First-principles data

BaPd4BiP2 in P4/mmm, neutral Pd vacancy, 32-atom cell, from the pure elements by LDA (remark: doubtful: it includes the strain energy of another functional's geometry) => formation enthalpy 1.09 eV
AuNi4Sc in F-43m, cubic, neutral Ni on the Au site, 24-atom simulation cell, with respect to the elemental phases by BEEF-vdW (remark: doubtful: it includes the strain energy of another functional's geometry) => formation enthalpy 0.60 eV
Ag5Ge2O6 in P-31m, neutral Ge-on-Ag antisite (10-fold site), 39-atom cell, from the pure elements by SG4 (remark: doubtful: it includes the strain energy of another functional's geometry) => formation enthalpy -0.71 eV
PtS10Sn4 in P-3m1, trigonal, neutral Sn-site vacancy (site 1 of 2), 45-atom simulation cell, with respect to the elemental phases by PET-OMat-S+D3(BJ) (machine-learned potential) => formation enthalpy 4.96 eV
BaNi2SbSn in P4/nmm, tetragonal, neutral Ba-site vacancy, 30-atom simulation cell, with respect to the elemental phases by PBEsol => formation enthalpy 3.61 eV
Fe2NbPd in P4/mmm, tetragonal, neutral Fe on the Nb site, 32-atom simulation cell, with respect to the elemental phases by MACE-MPA-0 (machine-learned potential) => formation enthalpy 0.83 eV
In4GaAl3N8 in Cm, neutral In vacancy (site 4 of 4), 32-atom cell, from the pure elements by PBEsol => formation enthalpy 5.95 eV
O8SiTi2Zr in Cmmm, orthorhombic, neutral O-site vacancy (next to 1 Si and 2 Ti), 48-atom simulation cell, with respect to the elemental phases by r²SCAN (remark: doubtful) => formation enthalpy 4.34 eV
Ca2NiZn7 in P-4m2, neutral Ca vacancy, 30-atom cell, from the pure elements by r²SCAN+rVV10 => formation enthalpy 3.25 eV
ordered Hf0.5Ti0.5N in P6_3/mmc, hexagonal, neutral Hf-site vacancy, 32-atom simulation cell, with respect to the elemental phases by PBEsol => formation enthalpy 4.19 eV
AgCu8NiPt2 in P2/m, monoclinic, neutral Cu-site vacancy (site 3 of 5), 24-atom simulation cell, with respect to the elemental phases by r²SCAN => formation enthalpy 1.49 eV
Na2CdSnCl6 in R3, neutral Na vacancy (site 2 of 2), 40-atom cell, from the pure elements by r²SCAN => formation enthalpy 4.01 eV
As3Ga5N2 in C2, monoclinic, neutral interstitial Ga, 30-atom simulation cell, with respect to the elemental phases by vdW-DF2 (remark: doubtful: it includes the strain energy of another functional's geometry) => formation enthalpy 4.87 eV
BiCu6O8 in Fm-3m, cubic, neutral C in an interstitial position, 30-atom simulation cell, with respect to the elemental phases by LDA (remark: doubtful: it includes the strain energy of another functional's geometry) => formation enthalpy 1.21 eV
ordered Nb3In0.25Al0.75 in Pmmm, orthorhombic, neutral Al-site vacancy (site 2 of 2), 32-atom simulation cell, with respect to the elemental phases by PET-OMat-S (machine-learned potential) => formation enthalpy 3.60 eV
Ga5InP6 in P2, monoclinic, neutral Ga-site vacancy (site 1 of 3), 24-atom simulation cell, with respect to the elemental phases by HSE06 (remark: doubtful: it includes the strain energy of another functional's geometry) => formation enthalpy 5.22 eV
Cd3SnS4 in P4/mmm, neutral Cd vacancy (site 2 of 2), 32-atom cell, from the pure elements by HSE06 (remark: doubtful: it includes the strain energy of another functional's geometry) => formation enthalpy 1.51 eV
Al2C3Mo2Ti3 in R3m, rhombohedral, neutral Al-site vacancy (next to 6 Al and 6 Ti), 40-atom simulation cell, with respect to the elemental phases by GAM (remark: doubtful: it includes the strain energy of another functional's geometry) => formation enthalpy 4.52 eV
IrV3 in Fm-3m, cubic, neutral Ir-site vacancy, vanadium-rich, 32 atoms/cell by PBEsol => formation enthalpy 2.69 eV
Fe3O12RuSr4 in P4/mmm, tetragonal, neutral Sr-site vacancy, 40-atom simulation cell, with respect to the elemental phases by HSE06 (remark: doubtful: it includes the strain energy of another functional's geometry) => formation enthalpy 8.90 eV
B2CNiRhY in I-4m2, tetragonal, neutral Rh on the Ni site, 30-atom simulation cell, with respect to the elemental phases by PBEsol => formation enthalpy 0.13 eV
C2SiTa2V in I4mm, tetragonal, neutral Si on the Ta site (5-fold site), 30-atom simulation cell, with respect to the elemental phases by MACE-MPA-0 (machine-learned potential) => formation enthalpy 3.12 eV
ZrWN in P4/nmm, neutral N vacancy, 24-atom cell, from the pure elements by r²SCAN => formation enthalpy 0.06 eV
Sn4Ge2S3Te3 in Pm, neutral Sn-on-Te antisite (next to 6 Sn), 24-atom cell, from the pure elements by r²SCAN+SOC (remark: doubtful: it includes the strain energy of another functional's geometry) => formation enthalpy 1.35 eV